Simulation summary

[optB88-vdW on rev-vdW-DF2 geometries] bare Ru(0001), ordered monolayer of the phosphonic acid C4H11O3P (R-PO(OH)2 → RPO3H* + ½ H2, R = butyl), 4.54 molecules per nm², 2 per cell (remark: not checked against measurements; noisy by about 0.05 eV): work function of the bare surface = 5.32 eV
[harmonic transition-state theory on optB88-vdW//rev-vdW-DF2] Si3H8_ad → SiH3SiH2_ad + SiH3_ad on NiSi(010) (Ni/Si-term., b < a < c) (remark: the same calculation in rev-vdW-DF2 missed its lab check on barriers; an adsorbate has partly split; a pose with a barely broken bond is lower): log10 of the backward rate constant in site⁻¹ s⁻¹ at 300 °C and unit coverages = 0.5
[HISS] near-interface Si dangling bond (back bonds: 2 Si, 1 O) in an Al2O3/SiO2/Si(001) stack, d = 0.5 Å into Si, interface 4: lower Si(001)/SiO2 (remark: one site in one model; the same calculation in HSE06 failed its lab check): ε(+1/0) − E_VBM, Si = 0.55 eV
[B2GP-PLYP-D3(BJ)//ωB97X-D3(BJ)] gas-phase dissociative electron attachment e⁻ + AsMe2(NCO) → AsMe2 + NCO⁻ (remark: not checked against measurements): E_th (thermochemical, 0 K) = 0.02 eV